DFT results

W(110) (clean surface), F atom (in CF; bonded to C) of reacted CF3 (split into CF (on W) and 2 × F (on W)), surface concentration Γ = 0.88 nm⁻² by PBEsol ΔSCF on r2SCAN+rVV10 geometries (remark: its lab check passed, but had no case like this; other products may be lower) => EB(F 1s) (EF = 0, calibrated to one experimental line) 685.18 eV